| formula | space group | theory | remark | formation energy from the elements [eV/atom] |
|---|---|---|---|---|
| tetragonal MgLa2Zn4Si3 | #115 | r2SCAN-L | - | -0.43 |
| ScPt2Ge | Cmcm | rSCAN | doubtful: it includes the strain energy of another functional's geometry | -1.05 |
| Ti5In4 | I4/mmm | MACE-MPA-0 (machine-learned potential) | - | -0.05 |
| tetragonal YbZn11 | #141 | OFR2 | doubtful: it includes the strain energy of another functional's geometry | -0.22 |